Computed values

crystal	case	functional	remark	binary-collision lower limit on the He ion energy needed for the threshold recoil [eV]	binary-collision lower limit on the Ne ion energy needed for the threshold recoil [eV]	binary-collision lower limit on the Ar ion energy needed for the threshold recoil [eV]	binary-collision lower limit on the Kr ion energy needed for the threshold recoil [eV]	binary-collision lower limit on the Xe ion energy needed for the threshold recoil [eV]	minimum incident electron energy to transfer the threshold recoil energy [keV]
reconstructed clean monoclinic HfO$_{2}$(001) after O → 2 F replacement at a density of 0.9 per nm²	recoil ejection of F from the surface, momentum imparted along the outward normal to the topmost atom, F, held to the surface by 2 F-Hf bonds, 1.06 nm² surface cell at 0 K	r2SCAN molecular dynamics	not checked against measurements; the fragment may still share charge with the slab where its flight was stopped; from the kinematics of one elastic head-on hit from behind, so not a sputtering threshold	14.5	8.37	9.57	13.9	18.9	67.9
H-passivated Si(111) (one H per top-layer Si) after substitution of I for H at 0.9 nm⁻²	recoil ejection of I from the surface, outermost I coordinated to 1 Si of the surface, kicked straight out along the normal, lateral cell area 1.15 nm², 0 K	r2SCAN molecular dynamics	this method missed its lab check on differences between elements' cohesive energies; from the kinematics of one elastic head-on hit from behind, so not a sputtering threshold	34.5	8.64	5.62	4.27	4.09	198
freestanding graphene	recoil ejection of C from the surface, kick 25° from the outward normal at a random open azimuth to the outermost C, which has 3 C–C bonds to the surface, 3.91 nm² cell at 0 K	r2SCAN molecular dynamics	this method missed its lab check on differences between elements' cohesive energies; from the kinematics of one elastic head-on hit from behind, so not a sputtering threshold	28.0	22.4	29.5	47.9	68.3	104
F-modified Al(110) (26.7 F nm⁻² added to the bare surface)	recoil ejection of F from the surface, momentum imparted along the outward normal to the topmost atom, F, held to the surface by 2 F-Al bonds, 0.90 nm² surface cell at 0 K	r2SCAN molecular dynamics	this method missed its lab check on differences between elements' cohesive energies; the fragment may still share charge with the slab where its flight was stopped; from the kinematics of one elastic head-on hit from behind, so not a sputtering threshold	15.7	9.03	10.3	15.0	20.4	72.9